Calculated properties

[ωB97M-V/SMD//B3LYP-D4 with no outer waters] uncharged aqueous species [Zr(H2PO2)(OH)3(H2O)2], distorted octahedral, singlet, ligand bound by 1 O; ligand, in any protonation state: hypophosphite: Wiberg index of the zirconium–oxygen bond to the ligand = 0.51, lowest Wiberg index between zirconium and a hydroxo ligand = 0.84, highest WBI among the Zr–OH bonds = 0.87, lowest Zr–OH2 Wiberg bond index = 0.26, largest Wiberg index between zirconium and any aqua ligand = 0.30